crystal & system & theory & remark & result \\
\hline
the aqueous oxidation of the Si-B bond of SiF3-BH3⁻ (a cluster model of boron-doped silicon) by peracetic acid & 3 further explicit waters, etchant at 1 mol/L, multistep oxidation & PBE0-D3(BJ)/SMD//B3LYP-D4 & this method missed its lab check & Gibbs energy of activation at 25 °C taken as the largest increase from the reactants or any preceding minimum 103.0 kJ/mol; log10(k$_{Eyring}$/s⁻¹) per bond at 25 °C with 1 mol/L etchant -5.3 \\
OH/H-terminated Ge(100)-(2×1) (one of each per dimer, all OH on the same side of the dimer row) & C atom (in C5H2F6O2; bonded to 2 C and O) of reacted hexafluoroacetylacetone (enol) (turned into C5H3F6O3 (with OH from the slab, on Ge)), areal coverage of 0.78 per square nanometer & HSE06 ΔSCF on r2SCAN+rVV10 geometries & its lab check passed, but had no case like this; other products may be lower; less sure, as electrons probably drifted into a level that the hole pulls down & C 1s core ionization energy (relative to the vacuum level of the surface with no adsorbate, calibrated using one experimental peak) 291.89 eV \\
hydroxylated α-quartz SiO$_{2}$(0001) (9.7 geminal silanols/nm²) & etch step (*O)SiF3 + FNO(g) → *ONO + SiF4(g) (FNO breaking the last Si-O back bond; once the site has reacted with 1 HF), 1.44 nm² surface cell & transition-state theory on HSE06-D3(BJ)//r2SCAN+rVV10 with a CCSD(T) cluster correction & r2SCAN+rVV10 missed its lab check on barriers; a lower path may exist & log10 of the reaction rate per free site in s⁻¹ from the gas phase at 1 Torr and 25 °C -13.9; log10 of the reaction rate per free site in s⁻¹ from the gas phase at 1 Torr and 250 °C -7.7; log10 of the reaction rate per free site in s⁻¹ from the gas phase at 1 Torr and 600 °C -4.3; lg k, k in s⁻¹, from an intermediate at 25 °C -5.4; lg k, k in s⁻¹, from an intermediate at 250 °C 2.6; lg k, k in s⁻¹, from an intermediate at 600 °C 6.8 \\
the reaction SiH3CH3* → SiH2CH3* + H* on Si-terminated NbSi2(10-12) precovered with 9.1 Cl per nm² & 1.53 nm² cell & harmonic transition-state theory on r2SCAN+rVV10//rev-vdW-DF2 & the same calculation in rev-vdW-DF2 missed its lab check on clean surfaces' barriers; the surface itself rearranges; an adsorbed state may be short-lived; the layer has a lower arrangement that the search missed; the layer rearranges into a higher form than its reference, and a lower one may exist; the search may have missed a lower arrangement of the layer; may include a further rebuilding of the surface; the barrier may be far too high, as the top wasn't joined to the reactant; getting through the layer probably has a higher barrier; no saddle, as the path falls straight to the products & log10 k$_{fwd}$ (s⁻¹) at 200 °C 5.9; log10 k$_{fwd}$ (s⁻¹) at 300 °C 6.7; log10 k$_{fwd}$ (s⁻¹) at 400 °C 7.3 \\
In-Zn-O in the amorphous phase (In:Zn at. ratio 1:2) & In atom (bonded to 5 O; 3.31 Å from the defect) at interstitial H (charge -1; as a hydroxyl; nearest metals In at 2.5 Å, In at 2.6 Å, In at 2.8 Å, In at 2.9 Å and In at 3.3 Å) & DFT-r2SCAN & such values missed their lab check, which had only other elements; a learned potential made the glass; metals trap two of the electrons, and in HSE06 such forms are almost never as stable as charge +1; includes a lasting rearrangement of the glass & QCC C_Q for In-115 302 MHz; asymmetry parameter η of the electric field gradient tensor 0.47 \\
GaP & palladium-for-gallium substitution (PdGa), charge 0, spin 3/2, about Td symmetry, nucleus: Ga with 4 P at 2.36 to 2.37 Å, 3.84 Å from the atom with the most spin, mean of 12 alike & r2SCAN on HSE06 geometries & the ground state is unsure; the isotropic part lacks core polarization; in a test radical the isotropic part was over 25% off the all-electron value & ⁶⁹Ga isotropic hyperfine coupling 6.93 MHz; ⁶⁹Ga anisotropic hyperfine parameter b (A∥ = a + 2b) 1.70 MHz \\
missing O atom near the interface of a HfO$_{2}$ film on Si(001) & 2.7 Å into the amorphous HfO2 from interface 1, the upper (001) face of Si against HfO2, total charge 0, reaction: the O vacancy + H2 → 2 H on its cations & RPBE & one path at one site in one model; the start was held apart, and is no minimum; the H2 is bound to the site; a doubtful saddle; no saddle lies above both ends; not checked against measurements & forward activation energy 0.00 eV \\
a-InGaZnO (In:Ga:Zn = 5:1:6) & In atom (with a share of the trapped electrons; neighbours O at 2.12, 2.15, 2.16, 2.22 and 2.52 Å; nearest metal Zn at 2.94 Å; 4.73 Å from the defect) at interstitial H (charge -1; as a hydroxyl; nearest metals In at 2.6 Å, In at 2.6 Å, In at 2.6 Å, Ga at 2.7 Å and Zn at 2.9 Å) & HSE06 ΔSCF on r2SCAN geometries & not checked against measurements; a learned potential made the glass; it may ionize in a larger cell; metals trap two of the electrons, and in HSE06 such forms are almost never as stable as charge +1; includes a lasting rearrangement of the glass; without the cell's charged background, about 0.2 eV higher per unit of positive charge & ΔBE(In 3d) relative to the In mean in the defect-free film -0.55 eV \\
monoclinic HfO$_{2}$ & osmium-for-hafnium substitution (OsHf), charge 0, spin 1, about C1 symmetry, nucleus: Os with 6 O at 1.94 to 2.17 Å, part of the defect and with the most spin & DFT-HSE06 & transition-metal guests' couplings missed their lab check; much of the isotropic part may be the PAW potential's error; the PAW potential made test molecules' isotropic parts too large; the orbital term is left out, and may be large; the isotropic part lacks core polarization; in a test radical the isotropic part was over 25% off the all-electron value & osmium-189 hyperfine tensor eigenvalue closest to zero -218 MHz; principal ¹⁸⁹Os hyperfine coupling constant (second largest in magnitude) -295 MHz; largest-magnitude principal value of the ¹⁸⁹Os hyperfine tensor -387 MHz \\
a-InGaZnO (In:Ga:Zn = 1:3:6) & O atom (bonded to 5 Zn at 1.87 to 2.22 Å), pristine, quenched model 7 & HSE06 on r2SCAN geometries & such values missed their lab check; a learned potential made the glass & ¹⁷O C_Q 3.62 MHz \\
W/o-Hf$_{0.5}$Zr$_{0.5}$O$_{2}$/W stack in short circuit ((001)-oriented Pca2_1 film, (110)-oriented metal) & 8 cation planes thick, ordered alloy, bcc W strained to fit the film, abrupt single-domain model, polarization counted from cubic fluorite, with 1/2 O removed for each outermost cation at its top interface, at the top electrode & PBEsol with a finer k-mesh on r2SCAN+rVV10 geometries & the same calculation in r2SCAN+rVV10 missed its lab check; includes any change in the interface's bonding & switching-induced shift of the electron injection barrier (P away from minus toward the electrode) 0.33 eV \\
a shorted capacitor of polar (Pca21) Hf0.5Zr0.5O2 (001) between N-ended TiN(111) electrodes & 8 cation planes thick, ordered alloy, rock-salt TiN strained to fit the film, abrupt single-domain model, polarization counted from cubic fluorite, with 1 O removed for each outermost cation at its top interface, polarized toward the top interface & RPBE on r2SCAN+rVV10 geometries & not checked against measurements; an electrode reconstructed; an electrode reconstructed in the reference capacitor & shift in the top-electrode electron injection barrier, referenced to the stoichiometric interface -3.41 eV \\